Formula & Space group & System & Method & Remark & Result \\
\hline
L12 Fe$_3$Ni & - & double counting: fixed, bands: r2scan, kelvin: 600 & r2SCAN+DMFT at 600 K with a fixed double counting, paramagnetic, with an assumed rate for phonons & - & ρ(T = 600 K) calculated within DMFT 62.7 uOhm cm \\
NbNiAs$_2$ & Pnma & - & anisotropic Eliashberg theory in r2SCAN & - & anisotropic Eliashberg Tc with the r2SCAN functional (incl. SOC correction, if any) 0.0 K \\
LiNb10O18 & P21/c & - & r2SCANh & - & magnetization M 0.03 μB per atom \\
Mg$_2$CoCr$_3$S$_8$ & R$\bar{3}$m & - & DFT-r2SCAN & - & G 37 GPa; Young's modulus of elasticity 98 GPa \\
Zr$_5$AlSn$_2$ & I4/mcm & wavelength: 633, thickness: 10 & DFT-PBEsol & - & color coordinate difference a* − b* -0.9 \\
Rb$_2$SiAs$_2$ & Ibam & - & DFT-r2SCAN & - & r2SCAN Boltzmann-transport lattice thermal conductivity κ$_l$ along the best-conducting direction at 300 K 2.47 W/(m·K); κ$_L$/κ$_L$,bulk for a grain size of 50 nm (r2SCAN, 300 K) 70 % \\
DySCl & P2$_1$/c & - & r2SCAN+rVV10 & - & ΔE$_f$ -2.57 eV per atom \\
SrSn3O4 & P-62c & (10-10) surface & DFT-r2SCAN & - & surface energy γ 0.41 J/m^2 \\
CdFeO$_4$ & P2/c & - & DFT-r2SCAN & - & maximum local magnetic moment 2.12 μB; μ$_{0M}$ 0.00 T; min(E$_{non}$-FM) − E$_{FM}$ -74 meV per magnetic atom \\
CsSn6Te8 & P-3 & - & r2SCAN+rVV10 & - & bulk modulus 30 GPa \\
AgCd$_2$AlS$_4$ & I$\bar{4}$2m & - & phonons at Γ and the response to a field (r2SCAN) & - & relative permittivity ε$_r$ (static, AMSET input) 8.5; effective POP energy 34 meV \\
La$_2$Fe$_2$S$_5$ & Cmc2$_1$ & gap: own, wavelength: 589, thickness: 500 & r2SCAN with independent particles and r2SCAN's gap, where absorption reaches 1 per μm & - & E(α = 1 μm⁻¹) 0.53 eV \\
Mn$_2$ScO$_5$ & Cmcm & - & DFT-r2SCAN & - & calculated band-gap energy 0.00 eV \\
L12 YPt3 & Pm-3m & - & DFT-r2SCAN & - & ρ$_{ph}$(300 K) along the best-conducting direction (r2SCAN) 14.44 uOhm cm; ratio of the largest to the smallest principal resistivity calculated with r2SCAN 1.00; ρ$_{ph}$(77 K) from Ziman's formula with r2SCAN 2.85 uOhm cm; r2SCAN relative temperature coefficient of the electron-phonon resistivity, d(ln ρ)/dT, at 300 K 0.347 % per K; r2SCAN Drude scattering time τ at 300 K 13.4 fs; plasma energy ħω_p (r2SCAN) 5.04 eV \\
double perovskite LiLa$_2$RuO$_6$ & - & - & DFT-r2SCAN & - & bulk modulus 105 GPa \\
Sc$_3$SeS$_2$ & P6$_3$/mmc & spin-orbit: if heavy & phonons alone in r2SCAN, at 300 K & - & phonon-limited electrical resistivity at 300 K 56.32 uOhm cm; r2SCAN electron mean free path at 300 K, including any spin-orbit correction 2.7 nm \\
CaHf(BO$_3$)$_2$ & R$\bar{3}$ & - & Boltzmann equation in r2SCAN & - & r2SCAN BTE coherent share of κ$_{lat}$ at 300 K 3.54 %; lattice thermal conductivity anisotropy ratio κ$_{max}$/κ$_{min}$ at 300 K (BTE, r2SCAN) 1.66; minimum over directions of the r2SCAN lattice thermal conductivity (LTC) at 300 K 4.67 W/(m·K); mean relative phonon linewidth at 300 K (BTE, r2SCAN) 1.60 %; average lattice thermal conductivity at 300 K from the Boltzmann transport equation with r2SCAN 6.71 W/(m·K) \\
zirconium monoarsenide (ZrAs) & Fm$\bar{3}$m & - & phonons alone in PBEsol, at 300 K & - & electron MFP at 300 K 3.1 nm \\
RhAsS & P2$_1$3 & - & HSE06 with spin-orbit coupling where it matters, averaged at 300 K, over all directions & - & average hole effective mass (HSE06) 0.386 m_0 \\
Ti$_3$Ru & Immm & - & isotropic Eliashberg theory in r2SCAN & - & r2SCAN-based isotropic Migdal–Eliashberg critical temperature corrected for spin-orbit interaction where applicable 6.1 K \\
Rb2LaCl5 & Pnma & temperature: 300 & DFT-PBEsol & - & largest eigenvalue of the κ$_l$ tensor at 300 K (Peierls–Boltzmann equation, DFT-PBEsol) 0.60 W/(m·K); average lattice thermal conductivity of the isotopically pure crystal at 300 K (BTE, PBEsol) 0.47 W/(m·K); four-phonon scattering fraction for heat-carrying phonons at 300 K (BTE, PBEsol) 15.9 %; mean free path at which the normalised cumulative κ$_{ph}$ reaches 0.5 at 300 K in PBEsol BTE calculations 7.9 nm; lattice thermal conductivity along the a axis at 300 K from the Boltzmann transport equation with the PBEsol functional 0.40 W/(m·K); BTE-calculated LTC parallel to the b axis at 300 K using the PBEsol functional 0.60 W/(m·K) \\
Ag2CdGeTe4 & I-4 & - & DFT-HSE06 & - & κ$_L$ along the highest-κ$_L$ direction (BTE, HSE06, 300 K) 1.30 W/(m·K) \\
Ni2Zn3Si & Fd-3m & - & r2SCAN, from the Fermi surface & - & average plasma frequency 4.85 eV \\
HfMoRe2 & Fm-3m & - & DFT-r2SCAN & - & cell volume per atom 16.1 Å^3/atom \\
TaMoC & C2/m & - & the Boltzmann equation for a metal (on r2SCAN's electron-phonon coupling, with PBEsol's spin-orbit correction) & - & r2SCAN electron mean free path at 300 K, including any spin-orbit correction 8.4 nm; phonon-limited electrical resistivity at 300 K 18.45 uOhm cm; r2SCAN resistivity of a square wire of width 8 nm at 300 K, including any spin-orbit correction 29.8 uOhm cm; Drude momentum relaxation time of electrons at 300 K in r2SCAN, with any spin-orbit coupling correction included 13.4 fs; resistivity anisotropy ρ$_{max}$/ρ$_{min}$ (r2SCAN, with any spin-orbit correction) 1.59; phonon-limited resistivity at 300 K along the most conductive direction (r2SCAN, with any spin-orbit correction) 14.54 uOhm cm \\
In2SiO5 & I41/amd & (001) surface & DFT-r2SCAN & may be polar & surface energy γ 2.74 J/m^2 \\
Fe$_3$CoGa & Cm & - & DFT-r2SCAN & - & G 79 GPa; Young's modulus of elasticity 204 GPa \\
Ca$_2$HoTaO$_6$ (11$\bar{3}$) & P2$_1$/c & - & DFT-r2SCAN & - & surface energy γ 1.34 J/m^2 \\
PbNi$_2$InO$_6$ & R3 & - & r2SCAN, from the optical spectrum & - & Drude plasma frequency 2.17 eV \\
BaSnI$_4$ & P2/c & - & DFT-HSE06 & - & calculated smallest direct band-gap energy E$_g$,dir 3.22 eV; density 4.67 g/cc; energy above the lowest-energy combination of other phases 25 meV atom⁻¹ \\
Ba$_2$AuCd$_5$ & Cmcm & - & Meep, on r2SCAN & - & wire-grid polarizer extinction ratio at 248 nm 13.5 dB; optical transmission through the wire-grid polarizer (WGP) at 248 nm 38 % \\
YCuSb2 & P4/nmm & (103) surface & DFT-r2SCAN & - & surface energy γ 0.73 J/m^2 \\